## Mo adatom on single-layer 1T-ZrS2
transition-state theory on rev-vdW-DF2 with r2SCAN+rVV10's prefactor results
remark: the same calculation in r2SCAN+rVV10 missed its lab check on barriers; assumes that the spin changes freely along the path
surface-diffusion hop rate per path, lowest-barrier direction, 25 °C: 4.8e-14 s⁻¹
surface-diffusion hop rate per path, lowest-barrier direction, 100 °C: 8.4e-09 s⁻¹
surface-diffusion hop rate per path, lowest-barrier direction, 250 °C: 0.0080 s⁻¹
surface-diffusion hop rate per path, lowest-barrier direction, 400 °C: 17 s⁻¹

## a single Ag adatom on Cu(111) under 1.5% of biaxial compression
transition-state theory on PBEsol with r2SCAN+rVV10's prefactor results
remark: not checked against measurements; only a scale, as the barrier is under 3 kT
surface-diffusion hop rate per path, lowest-barrier direction, 25 °C: 2.7e+11 s⁻¹
surface-diffusion hop rate per path, lowest-barrier direction, 100 °C: 3.6e+11 s⁻¹
surface-diffusion hop rate per path, lowest-barrier direction, 250 °C: 5.1e+11 s⁻¹
surface-diffusion hop rate per path, lowest-barrier direction, 400 °C: 6.2e+11 s⁻¹

## Au/Rh(111) (single adatom, 1.5% biaxial compression)
transition-state theory on PBEsol results
remark: not checked against measurements; only a scale, as the barrier is under 3 kT
surface-diffusion hop rate per path, lowest-barrier direction, 250 °C: 6.3e+10 s⁻¹
surface-diffusion hop rate per path, lowest-barrier direction, 400 °C: 1.2e+11 s⁻¹

## single Co adatom on one pseudomorphic layer of Re grown on Ru(0001)
transition-state theory on RPBE with r2SCAN+rVV10's prefactor results
remark: not checked against measurements; the added element's arrangement is assumed
surface-diffusion hop rate per path, lowest-barrier direction, 25 °C: 5.8e+07 s⁻¹
surface-diffusion hop rate per path, lowest-barrier direction, 100 °C: 5.1e+08 s⁻¹
surface-diffusion hop rate per path, lowest-barrier direction, 250 °C: 6e+09 s⁻¹
surface-diffusion hop rate per path, lowest-barrier direction, 400 °C: 2.3e+10 s⁻¹